compound & symmetry & system & method & remark & result \\
\hline
4H-silicon carbide & P6$_3$mc & Se$_{\mathrm{C}}$, 4H polytype, hexagonal (h) C site, charge +2 & DFT-PBEsol & - & on-site spring constant k$_{min}$ of selenium in the most compliant direction 20.4 eV/Å²; intermediate principal on-site spring constant k$_{mid}$ of selenium 20.6 eV/Å²; on-site IFC of Se (stiffest axis) 20.6 eV/Å² \\
indium arsenide & - & Se$_{\mathrm{As}}$, charge +1 & DFT-PBEsol & the host's gap nearly or wholly closes in this functional & direction-independent on-site spring constant k of selenium 5.9 eV/Å² \\
zinc-blende Ge$_{0.5}$Si$_{0.5}$ & F-43m & Se$_{\mathrm{Ge}}$, ordered model, charge +1, 1 unpaired electron & DFT-r2SCAN & - & on-site spring constant k$_{min}$ of selenium in the most compliant direction 5.3 eV/Å²; intermediate principal on-site spring constant k$_{mid}$ of selenium 5.3 eV/Å²; on-site IFC of Se (stiffest axis) 6.8 eV/Å² \\
β-silicon nitride & P6$_3$/m & Se$_{\mathrm{N}}$, 2c (on the threefold axis) N site, charge +1 & DFT-PBEsol & its small supercell probably lowers the symmetry & on-site spring constant k$_{min}$ of selenium in the most compliant direction 5.7 eV/Å²; intermediate principal on-site spring constant k$_{mid}$ of selenium 28.5 eV/Å²; on-site IFC of Se (stiffest axis) 28.5 eV/Å² \\
indium phosphide & - & Se$_{\mathrm{P}}$, charge +1 & DFT-HSE06 & - & direction-independent on-site spring constant k of selenium 7.0 eV/Å² \\
germanium & - & Se$_{\mathrm{Ge}}$, charge +1, 1 unpaired electron & DFT-PBEsol & from a small supercell, whose images affect the defect strongly; the host's gap nearly or wholly closes in this functional; sensitive to a small gap between the defect's levels & on-site spring constant k$_{min}$ of selenium in the most compliant direction 5.5 eV/Å²; intermediate principal on-site spring constant k$_{mid}$ of selenium 5.5 eV/Å²; on-site IFC of Se (stiffest axis) 6.1 eV/Å² \\
MgO & Fm-3m & Se on O's site, neutral & DFT-HSE06 & - & direction-independent on-site spring constant k of selenium 23.4 eV/Å² \\
beta-gallium oxide & C2/m & Se$_{\mathrm{O}}$, threefold (two octahedral Ga neighbors) O site, neutral & DFT-PBEsol & - & on-site spring constant k$_{min}$ of selenium in the most compliant direction 11.2 eV/Å²; intermediate principal on-site spring constant k$_{mid}$ of selenium 12.9 eV/Å²; on-site IFC of Se (stiffest axis) 21.7 eV/Å² \\
aluminum nitride & - & Se$_{\mathrm{N}}$, charge +1 & DFT-HSE06 & - & on-site spring constant k$_{min}$ of selenium in the most compliant direction 18.6 eV/Å²; intermediate principal on-site spring constant k$_{mid}$ of selenium 19.7 eV/Å²; on-site IFC of Se (stiffest axis) 19.7 eV/Å² \\
zinc oxide & - & Se$_{\mathrm{O}}$, neutral & DFT-PBEsol & - & on-site spring constant k$_{min}$ of selenium in the most compliant direction 12.7 eV/Å²; intermediate principal on-site spring constant k$_{mid}$ of selenium 12.8 eV/Å²; on-site IFC of Se (stiffest axis) 12.8 eV/Å² \\